| Compound | Space group | System | observed | Functional | Remark | Result |
|---|---|---|---|---|---|---|
| Mg2MoWN4 | C2/m | - | - | GW (G0W0@r2SCAN) | - | calculated band gap 1.38 eV |
| Mg5 Pt2(001) slab | C2/c, monoclinic | 3.7 Å film | - | HSE06 | doubtful | density of states within about 0.2 eV of the Fermi level 0.389 states/eV per atom |
| Co7Pd3 | P-6m2 | - | - | r²SCAN | - | net spin moment of the cell 41.94 μB; largest spin moment on one atom 2.098 μB |
| gallium(II) sulfide | Pnnm, orthorhombic | - | GaS (hexagonal layered, P63/mmc): smallest direct gap = 3.1 eV | LDA | - | calculated smallest direct gap 1.952 eV |
| Ag1 Ba1 Te3 V1(001) slab | P2₁/m, monoclinic | 9.5 Å film | - | r²SCAN | - | mean distance to the nearest neighbour 2.866 Å; distance between the film's outermost nuclei 7.290 Å; shortest distance between two atoms 2.685 Å |
| Mn4 N3 Zn1 | P6₃/mmc, hexagonal | zinc-site cadmium (Cd_Zn), 25% Cd | - | r²SCAN | - | lattice constant a 2.954 Å; lattice constant c 23.00 Å; mean distance from the doped site to its 12 nearest neighbours 2.934 Å; change in volume per atom 1.814 % |
| Ga3 In2 Mg3 | C2/m, monoclinic | - | - | PBEsol | - | calculated band gap 0.00 eV |
| Au1 Bi1 O2(010) slab | P2₁/m, monoclinic | 10.9 Å film | - | r²SCAN | - | mean distance to the nearest neighbour 2.043 Å; distance between the film's outermost nuclei 8.988 Å; shortest distance between two atoms 1.991 Å |
| CoPdNi3 | R3m | (11-20) surface, 3.8 Å film | - | PBEsol | - | density of states within about 0.2 eV of the Fermi level 1.565 states/eV per atom; largest spin moment on one atom 1.996 μB |
| Co2 Ga5 Sr1 | Immm, orthorhombic | neutral cobalt on the gallium site (Co_Ga) (8-fold site), 32-atom cell, from the pure elements | - | PBEsol | - | formation energy 1.40 eV |
| TaW3 | Immm | (010) surface, 6.7 Å film | - | LDA | - | work function 4.75 eV |
| La2Mn2CGe2 | C2/m | - | - | PBEsol+DMFT | - | largest lasting moment of a d shell in the paramagnet 0.704 μB; largest instantaneous moment of a d shell 2.103 μB; mass enhancement of the quasiparticles 1.578 |
| dizirconium silicide | P6̄2m, hexagonal | - | - | LDA | - | density of states within about 0.4 eV of the Fermi level 0.809 states/eV per atom |
| Mo1 N4 Nb3 | Amm2, orthorhombic | nitrogen-site carbon (C_N) (next to 1 Mo and 5 Nb), 25% C | - | MS2 | - | density of states within about 0.4 eV of the Fermi level 0.152 states/eV per atom |
| Na1 Po1 Se2(110) slab | I4₁/amd, tetragonal | 8.4 Å film | - | AM05 | - | calculated smallest direct gap 0.491 eV |
| Pb4Se3Te | P4/mmm | (110) surface, 6.2 Å film | - | HSE06 | - | electron affinity 3.01 eV |
| Cd1 Cu2 S2 Si1 Te2 | C2, monoclinic | tellurium-site antimony (Sb_Te), 1 in 8 | - | BEEF-vdW | doubtful: it includes the strain energy of another functional's geometry | substitution energy 1.00 eV |
| ordered In₀.₂₅Ga₀.₅Al₀.₂₅P | Pm, monoclinic | indium-site lead (Pb_In), 1 in 4 | - | LDA | doubtful: it includes the strain energy of another functional's geometry | substitution energy 1.69 eV |
| Ag1 O2 Sr1 | P4/mmm, tetragonal | neutral oxygen vacancy (V_O), 32-atom cell, from the pure elements | - | r²SCAN | - | formation energy 1.85 eV |
| Cd1 S3 Se3 Zn5 | R3, rhombohedral | - | - | revTPSS | - | calculated widest gap near the Fermi level 1.343 eV; calculated gap between filled and empty levels 1.343 eV |
| Ge1 La6 S2 Te3 | C2/m, monoclinic | - | - | r²SCAN | - | lattice constant a 7.583 Å; lattice constant b 13.11 Å; lattice constant c 7.842 Å |
| Co2 Ga3 | P3̄m1, trigonal | gallium-site mercury (Hg_Ga) (11-fold site), 16.7% Hg | - | HSE06 | - | density of states within about 0.4 eV of the Fermi level 0.498 states/eV per atom |
| Pt1 S5 Sn3 Te3 | Cm, monoclinic | neutral sulfur vacancy (V_S) (site 5 of 5), 24-atom cell | - | rVV10 | - | density of states within about 0.4 eV of the Fermi level 0.247 states/eV per atom |
| VNbO4 | C2/m | - | - | AM05 | - | net magnetic moment 0.33 μB/atom |